Computed values

Crystal  Symmetry  System  Theory  Result
Pb2TeS  P4/mmm  (110) surface, 12.6 Å film  DFT (PBE)  mean nearest-neighbor separation 2.913 Å; distance between the top and bottom atomic planes of the slab 10.18 Å; min. internuclear distance 2.702 Å
VSSe  P3m1  sheet, 3 layers  PBE+D3(BJ)  mean nearest-neighbor separation 2.381 Å; thickness between the outermost atoms 14.57 Å; average layer-to-layer distance 5.712 Å
NbWS4  #8  free-standing 2D crystal, 3 layers thick  PBE+D3(BJ)  mean nearest-neighbor separation 2.418 Å; thickness between the outermost atoms 14.99 Å; average layer-to-layer distance 5.912 Å
rock-salt CsF  Fm-3m  (110) surface, 10.5 Å film  DFT (PBEsol)  mean nearest-neighbor separation 2.863 Å; distance between the top and bottom atomic planes of the slab 8.287 Å; min. internuclear distance 2.819 Å
As2Se3  #166  free-standing 2D crystal, 2 layers thick  PBE+D3(BJ)  mean nearest-neighbor separation 2.656 Å; thickness between the outermost atoms 15.54 Å; average layer-to-layer distance 9.107 Å
α-Bi  -  (11-20)-oriented surface, t_film = 18.1 Å  DFT (PBEsol)  mean nearest-neighbor separation 2.999 Å; distance between the top and bottom atomic planes of the slab 15.40 Å; min. internuclear distance 2.954 Å
chalcopyrite AgAlS2  -  (110)-oriented surface, t_film = 6.0 Å  DFT (PBEsol)  mean nearest-neighbor separation 2.268 Å; distance between the top and bottom atomic planes of the slab 4.777 Å; min. internuclear distance 2.163 Å
MnFePdNi  #99  (110)-oriented surface, t_film = 7.6 Å  DFT (PBEsol)  mean nearest-neighbor separation 2.450 Å; distance between the top and bottom atomic planes of the slab 6.101 Å; min. internuclear distance 2.362 Å
Pd  -  (311) surface slab, approx. thickness 10 Å, Cu instead of the outermost Pd  DFT (PBEsol)  mean nearest-neighbor separation 2.608 Å; thickness between the outermost atoms 8.806 Å; nearest-neighbor distance between a substituted site and the rest of the film 2.530 Å
ordered Mg0.25Zn0.75O  #38  (010)-oriented surface, t_film = 4.0 Å  DFT (PBE)  mean nearest-neighbor separation 1.925 Å; distance between the top and bottom atomic planes of the slab 2.753 Å; min. internuclear distance 1.882 Å
WGeSi  #63  (001)-oriented surface, t_film = 7.0 Å  DFT (PBE)  mean nearest-neighbor separation 2.545 Å; distance between the top and bottom atomic planes of the slab 5.298 Å; min. internuclear distance 2.499 Å
Td-WTe2  -  free-standing 2D crystal, 2 layers thick  r²SCAN+D3(BJ)  mean nearest-neighbor separation 2.744 Å; thickness between the outermost atoms 11.30 Å; average layer-to-layer distance 7.151 Å
PbGe  F-43m  (110) surface, 4.6 Å film  DFT (PBE)  mean nearest-neighbor separation 2.773 Å; distance between the top and bottom atomic planes of the slab 2.949 Å; min. internuclear distance 2.773 Å
MgCuO3  R-3  (0001) surface, 13.7 Å film  r2SCAN meta-GGA  mean nearest-neighbor separation 1.905 Å; distance between the top and bottom atomic planes of the slab 11.36 Å; min. internuclear distance 1.832 Å
baddeleyite-type TiO2  -  (100)-oriented surface, t_film = 4.7 Å  DFT (PBEsol)  mean nearest-neighbor separation 1.835 Å; distance between the top and bottom atomic planes of the slab 3.920 Å; min. internuclear distance 1.762 Å
CaNi2As2  #139  (100)-oriented surface, t_film = 4.1 Å  DFT (PBE)  mean nearest-neighbor separation 2.394 Å; distance between the top and bottom atomic planes of the slab 3.085 Å; min. internuclear distance 2.291 Å